DFT results

Within DFT-LDA, LaYB8C4 (space group I4/mmm) is found to have an E_form of 0.07 eV atom⁻¹.
Within PBE0, ordered Ga0.25Sc0.75N (space group P-43m) is found to have a calculated lowest direct bandgap of 4.063 eV.
Within GFN1-xTB (tight binding), AlB5N6 (space group Amm2) (at 6 GPa) is found to have an electron effective mass m* of 0.62 m_0.
Within BLYP, MgSiN2 (space group R3m) is found to have an E_form of -0.99 eV atom⁻¹.
Within DFT (PBEsol), Pb3Hf2SnO9 (space group Pm) (using the Pb3Ti2SnO9 cell parameters) (remark: doubtful) is found to have a hole conductivity effective mass (directional harmonic mean) of 0.680 m_0.
Within DFT (PBE), MgTe3 (space group P-421m) is found to have a min. optical phonon freq. at Γ (imag. as negative) of 31.55 1/cm.
MnCoS2 (space group R-3m) (+2% uniaxial deformation along [0001]) was studied in DFT-LDA, where its total magnetic moment per atom equals 1.08 μB per atom.
LiTiO2 (space group P4/mmm) was studied in vdW-DF, where its E_form equals -2.83 eV atom⁻¹.
Sn2Ga2Te5 (space group P-3m1) (using the Ge2Ga2Te5 cell parameters) was studied in DFT-LDA (remark: doubtful), where its DOS(EF) equals 0.473 states/eV per atom.
Within r2SCAN meta-GGA, NbMo (space group Cmmm) (-1.5% isotropic strain within the (100) plane) is found to have a DOS within ~0.2 eV of EF of 0.604 states/eV per atom, an average vF of 7.840 10⁵ m/s, an E_strain of 10.88 meV per atom and an average in-plane normal stress (+ tensile, − compressive) of -6.691 GPa.
tetragonal perovskite SrZrO3 was studied in DFT (PBE), where its min. optical phonon freq. at Γ (imag. as negative) equals -87.89 1/cm.
Within DFT (PBEsol), Li2AgHF2 (space group P-3m1) (-0.75% isotropic strain within the (0001) plane) is found to have a cell length a of 2.888 Å, a c lattice constant of 8.191 Å, a theoretical density of 4.513 g/cm3, an average distance from each atom to its closest neighbor of 2.076 Å, a shortest H nearest-neighbour distance of 2.049 Å and a largest H–ligand distance in the first coordination shell of 2.049 Å.
Within DFT (PBE), YGaAl2N4 (space group P3m1) (using the InGaAl2N4 cell parameters) is found to have a calculated lowest direct bandgap of 2.370 eV.
Zn2Si2C3 (space group R3m) was studied in revTPSS, where its DOS within ~0.2 eV of EF equals 0.158 states/eV per atom.
CuZn4As3 (space group P-6m2) was studied in MACE-MPA-0 (machine-learned potential) (remark: doubtful: it relaxed to a cell whose proportions differ from the given one's by over 8%), where its min. optical phonon freq. at Γ (imag. as negative) equals -65.33 1/cm.
Within HSEsol, Pb3Zr2TiO9 (space group Cm) (+2.25% uniaxial deformation along [001]) is found to have a calculated band gap Eg of 3.99 eV.